DFT results

Cl segregated to the coincidence interface between Cu(111) and Ti(0001), replacing one Cu atom 0.5 Å from the interface, one solute per 0.66 nm², 4:3 commensurate surface cells, twist angle 30°, in-plane strains of -0.6% and -0.6% in Ti
functional: r²SCAN
remark: not checked against measurements; an idealized interface, with no sites tried inside the Ti; a lower, rearranged form isn't counted
E$_{seg}$ relative to a substitutional site in bulk Cu (negative if bound): -1.01 eV

elementary step cyclo[CCHCHCHCHCH]* ⟶ cyclo[CCCHCHCHCH]* + H* on the Si-terminated (111) facet of TiSi$_{2}$ in the C54 structure
functional: r2SCAN+rVV10//rev-vdW-DF2
remark: the same calculation in rev-vdW-DF2 missed its lab check
activation energy (E$_{a}$) relative to the adsorbed reactant state: 1.33 eV